DFT results

Compound, Case, Method, Remark, Result
interstitial H2 molecule in 4:1:1 amorphous In-Ga-Zn oxide (ratio In:Ga:Zn), "Fermi energy at the conduction band edge, relative to gaseous H2", r2SCAN, a learned potential made the glass; not checked against measurements, "standard deviation over sites beside voids of the formation energy (charge 0, where H2 stays whole) 0.16 eV"
interstitial molecular N2 in amorphous indium zinc oxide (In:Zn = 1:2), "Fermi energy at the conduction band edge, relative to gaseous N2", r2SCAN, a learned potential made the glass; not checked against measurements; without dispersion, standard deviation over sites beside voids of the formation energy (charge 0) 0.46 eV